Calculated properties

GGA-PBEsol predicts that YIn3Sc4N8 (Pm, No. 6) (biaxial ε∥ = -1.6%, (001) plane) (remark: doubtful) has an effective mass of electrons of 0.40 m_0.
r2SCAN meta-GGA gives PbCsBrCl2 perovskite (P4/mmm, No. 123) (ε_[001] = +2.25%, uniaxial) a direction-averaged hole mass mh (harmonic mean) of 0.196 m_0.
MS2 gives RhCuO2 (R-3m, No. 166) (at 6 GPa) (remark: doubtful) an average vF of 3.483 10⁵ m/s.
PBE+U gives Ni2TeSe2O8 (C2/c) a ΔEf of -1.33 eV per atom.
r2SCAN+rVV10 gives ZnMgO2 (Pmn21, No. 31) an average volume per atom of 11.7 Å3/atom.
r2SCAN meta-GGA predicts that Al3Zr3C5 (P63/mmc, No. 194) has a ΔEf of -0.76 eV per atom.
GGA-PBEsol gives ZnPt2Se3 (P-3m1, No. 164) an average volume per atom of 19.1 Å3/atom.
GGA-PBEsol predicts that VHfO4 (I-4m2, No. 119) has a D(E) averaged from about 0.2 eV below to about 0.2 eV above EF of 0.553 states/eV per atom, a spin polarization P close to the Fermi level of 94.28 % and a maximum site-projected spin moment of 0.996 μ_B.